Calculated properties

| formula | symmetry | system | functional | remark | result | lab value |
|---|---|---|---|---|---|---|
| InAlPSb | Pm | - | DFT-r2SCAN | - | electron effective mass m* 0.12 m0 | - |
| Zn$_7$CdTe$_8$ | P3m1 | - | PET-MAD-S 1.6+D3(BJ) (machine-learned potential) | - | lowest zone-centre optic mode frequency (negative when imaginary) 18.62 1/cm; lattice thermal conductivity at 300 K, averaged over x, y and z 8.872 W m-1 K-1; κ$_{ph}$(300 K) perpendicular to the c axis 10.07 W m-1 K-1; c-axis lattice thermal conductivity at 300 K 6.473 W m-1 K-1; isotropic average of the lattice thermal conductivity tensor at 300 K in the absence of isotopic disorder 9.183 W m-1 K-1 | - |
| TiBaO$_3$ | Amm2 | sheared by +1.5% between the [010] and [001] axes | optPBE-vdW | - | ΔE vs. the undeformed cell 0.168 meV/atom; σ$_{shear}$ 0.255 GPa | - |
| BaGeAs$_2$O$_8$ | C2/m | -1% isotropic strain within the (001) plane | DD-r2SCANH | - | calculated E$_{gap}$ 7.14 eV | - |
| Lu$_2$SiSe | P4/mmm | - | DFT-r2SCAN | - | mean atomic volume 22.6 Å3/atom | - |
| TlPbRbBr$_6$ | P312 | +1.5% equibiaxial strain in (11-20), other strain components zero | GW (G0W0 from r2SCAN) | - | calculated E$_{gap}$ 3.43 eV | - |
| Bi$_4$MgO$_8$ | P-1 | - | OFR2 | doubtful: it includes the strain energy of another functional's geometry | formation energy per atom -1.34 eV atom⁻¹ | - |
| ReMoV$_2$ | F-43m | - | vdW-DF-cx | doubtful: it includes the strain energy of another functional's geometry | formation energy per atom -0.24 eV atom⁻¹ | - |
| Ca$_2$N$_2$S | C2/c | - | DFT-r2SCAN | - | mean S–neighbor distance (6 nearest neighbors) 2.800 Å | - |
| Mg3HgSe4 | Cmmm | - | DFT-r2SCAN | - | formation energy per atom -1.07 eV atom⁻¹ | - |
| Al$_2$GaP$_2$As | P3m1 | +0.75% isotropic strain within the (0001) plane | DFT-PBEsol | - | ΔE vs. the undeformed cell 1.218 meV/atom; mean biaxial stress (tension positive) 1.308 GPa | - |
| SbAsO$_4$ | I4$_1$/a | - | rev-vdW-DF2 | without LO-TO splitting | maximum zone-center phonon frequency (no LO-TO splitting) 739 1/cm | - |
| Ta2Nb2S7Se | P3m1 | - | optB86b-vdW | doubtful: it includes the strain energy of another functional's geometry | formation energy per atom -1.15 eV atom⁻¹ | - |
| Pt$_3$V$_2$ | I4/mmm | - | PET-OMat-S (machine-learned potential) | - | G$_{Hill}$ 105.3 GPa; modulus of elasticity (Hill average) 272.7 GPa; C11 443.7 GPa; C12 77.99 GPa; C13 148.6 GPa; C33 356.8 GPa | - |
| BaHN | I4mm | - | DFT-r2SCAN | without LO-TO splitting | maximum zone-center phonon frequency (no LO-TO splitting) 3274 1/cm | - |
| In$_2$AgNaSe$_3$Te | P1 | - | DFT-PBEsol | - | compression modulus 29 GPa | - |
| AlBN$_2$ | P-4m2 | - | vdW-DF-C09 | - | calculated E$_{gap}$ 3.01 eV | - |
| GeTe | Cmc2$_1$ | cell parameters taken from SiTe | HSE06+D3(BJ) | doubtful | calculated E$_{gap}$ 0.34 eV | unstrained GeTe (amorphous): optical gap 0.7 eV (298 K, Tauc gap) |
| Sn$_3$CuSr | I4mm | cell parameters taken from SrCuGe$_3$ | DFT-r2SCAN | - | electron-phonon resistivity at 300 K 12.4 μΩ·cm | - |
| Ga$_5$In$_2$Sb$_7$ | R3m | - | PET-OMAD-S (machine-learned potential) | without LO-TO splitting | maximum zone-center phonon frequency (no LO-TO splitting) 212 1/cm | - |
| In2Al5As4Sb3 | R3m | - | PET-OMat-S (machine-learned potential) | - | formation energy per atom -0.25 eV atom⁻¹ | - |
| L12 Rh$_3$Sc | - | - | DFT-HSE06 | - | lowest zone-centre optic mode frequency (negative when imaginary) 168.1 1/cm | - |
| Zn$_3$Mg$_3$S$_5$Se | P3m1 | - | DFT-PBEsol | - | lowest zone-centre optic mode frequency (negative when imaginary) 31.02 1/cm; ε$_∞$ (isotropic average) 5.222; n$_{avg}$ (long-wavelength limit, mean over directions) 2.285; n$_e$ − n$_o$ -0.050 | - |
| AlBa$_2$GeP | P2$_1$/m | - | DFT-HSE06 | - | calculated E$_g$^dir 0.307 eV | - |